When α-IrV in No. 65 (-0.5% [100] uniaxial strain) is calculated with HSEsol (remark: without LO-TO splitting), the maximum zone-center phonon frequency (no LO-TO splitting) is 404 cm-1.
We ran r2SCAN50+SOC on tetragonal Ag2BaBr8 in No. 97 (-1% [110] uniaxial strain) (remark: doubtful: it relaxed to a cell whose proportions differ from the given one's by over 8%) and found that its atomic volume is 34 Å³ per atom.
We ran MS2 on hexagonal Ti2NAs in No. 194 and found that its DOS near E_F (about ±0.2 eV) is 0.355 states/eV per atom.
We ran PBEsol on trigonal Ni2AlRu3 in No. 156 and found that its atomic volume is 13 Å³ per atom.